Simulation summary

Task: estimate the PBEsol on r2SCAN+rVV10 geometries result for CaTiO3 in the perovskite structure with 1 In and 1 F substituting for Ti and O, respectively, per 8 f.u. (lowest-energy configuration found, zero stress, space group P1, pseudocubic axes with a ≤ b ≤ c) (remark: not checked against measurements).
Answer: mean Born effective charge of F along a -1.33 e, mean Born effective charge of F along b -1.39 e and mean Born effective charge of F along c -2.22 e